DFT results

| formula | space group | theory | remark | energy of mixing from CrFe2Si and MoFe2Si in the Fm-3m structure [meV/atom] |
|---|---|---|---|---|
| Cr1 Fe6 Mo2 Si3 | Immm | MACE-MPA-0 (machine-learned potential) | doubtful: the cell and its end members may not have kept one structure | -2.195 |